Simulation summary

Crystal	Case	Theory	Remark	Initial-state Ti 2p binding-energy shift caused by the defect (mean over 2 atoms 1.8 Å from the defect's centre) [eV]	Initial-state Ti 2p binding-energy shift caused by the defect (mean over 2 atoms 1.9 Å from the defect's centre) [eV]	Initial-state N 1s binding-energy shift caused by the defect (mean over 2 atoms 2.0 Å from the defect's centre, the lower in value of 2 sorts there) [eV]	Initial-state N 1s binding-energy shift caused by the defect (mean over 2 atoms 2.0 Å from the defect's centre, the higher in value of 2 sorts there) [eV]	Initial-state N 1s binding-energy shift caused by the defect (mean over 2 atoms 3.4 Å from the defect's centre) [eV]	Initial-state Ti 2p binding-energy shift caused by the defect (mean over 3 atoms 3.5 Å from the defect's centre) [eV]
O-enriched TiN(001)/monoclinic ZrO$_{2}$(010)/TiN(001) heterostructure (O excess of 5.5 nm⁻²)	interstitial H (3.3 Å into the electrode from the electrode's outer plane; nearest its centre are H at 0.0 Å, Ti at 1.8 Å and Ti at 1.8 Å) in a stack	PBEsol on r²SCAN geometries	atoms' shifts narrowly missed their lab check; one small model of the interface; a lower structure may be missing	-0.03	-0.01	-0.06	0.01	-0.01	0.04